Formula & Space group & Theory & Mean Bader charge (Na) [e] & Mean Bader charge (Au) [e] & Mean Bader charge (H) [e] & Mean Bader charge (S) [e] & Mean Bader charge (O) [e] \\
\hline
monoclinic Na₃Au(S₂O₃)₂·2H₂O & P2₁/c & r²SCAN & 0.90 & 0.12 & 0.60 & 1.45 & -1.38 \\